{"formula": "Cu5Sn", "sg": "R32", "case": "+2.25% shear strain between [1-100] and [0001]", "xc": "PBEsol", "mean density of states in a window of roughly ±0.2 eV centred on EF [states/eV per atom]": 0.281, "E(ε) − E(0) [meV/atom]": 1.059, "shear stress [GPa]": 1.179}
{"formula": "Cr₃Co₄", "sg": "I4/mmm", "xc": "r2SCAN", "mean density of states in a window of roughly ±0.2 eV centred on EF [states/eV per atom]": 1.074, "spin polarisation of the electronic states near the Fermi level [%]": 18.93, "largest local spin magnetic moment μ_spin [μ_B]": 1.892}
{"formula": "Fe₃Ir₄Si", "sg": "I4/mmm", "xc": "PBEsol+SOC", "remark": "not the ground state", "mean density of states in a window of roughly ±0.2 eV centred on EF [states/eV per atom]": 1.135, "largest local spin magnetic moment μ_spin [μ_B]": 2.612, "largest orbital moment magnitude on any atom [μ_B]": 0.080}
{"formula": "Ti₂NbPt₃", "sg": "Amm2", "xc": "r2SCAN", "mean density of states in a window of roughly ±0.2 eV centred on EF [states/eV per atom]": 0.730}
{"formula": "GaB2As2Sb", "sg": "Imm2", "case": "-0.5% biaxial strain in the (100) plane", "xc": "r2SCAN", "mean density of states in a window of roughly ±0.2 eV centred on EF [states/eV per atom]": 0.059, "E(ε) − E(0) [meV/atom]": 0.604, "mean in-plane normal stress in the tension-positive convention [GPa]": -1.164}
{"formula": "Nb₄RhCu", "sg": "Cmmm", "xc": "PBEsol", "mean density of states in a window of roughly ±0.2 eV centred on EF [states/eV per atom]": 1.003}
{"formula": "Hf₂TaS₂Se₄", "sg": "P3m1", "case": "under uniaxial strain of +1.6% in the [0001] direction", "xc": "HSE06", "mean density of states in a window of roughly ±0.2 eV centred on EF [states/eV per atom]": 0.210}
{"formula": "Ca₂Zn₅Al₂", "sg": "P4/mmm", "xc": "PBEsol", "remark": "doubtful", "mean density of states in a window of roughly ±0.2 eV centred on EF [states/eV per atom]": 0.432}
{"formula": "Sr₄In₃Al", "sg": "Pmm2", "case": "shear strain of +1.2% between the [100] and [001] directions", "xc": "PBEsol", "mean density of states in a window of roughly ±0.2 eV centred on EF [states/eV per atom]": 0.567, "E(ε) − E(0) [meV/atom]": 0.170, "shear stress [GPa]": 0.126}
{"formula": "WRh₂Al", "sg": "P4/mmm", "case": "(100) biaxial strain, ε = +2%", "xc": "mTASK", "mean density of states in a window of roughly ±0.2 eV centred on EF [states/eV per atom]": 0.276, "average Fermi velocity [10⁵ m/s]": 6.809}
{"formula": "CuAuNiSn2", "sg": "P3m1", "xc": "AM05", "mean density of states in a window of roughly ±0.2 eV centred on EF [states/eV per atom]": 0.312}
{"formula": "UAsSe", "sg": "I4/mmm", "experiment": "UAsSe (P4/nmm): ordered moment 1.36 μB (for U, neutron diffraction)", "xc": "PBEsol+SOC", "mean density of states in a window of roughly ±0.2 eV centred on EF [states/eV per atom]": 1.503, "largest local spin magnetic moment μ_spin [μ_B]": 1.558, "largest orbital moment magnitude on any atom [μ_B]": 2.150}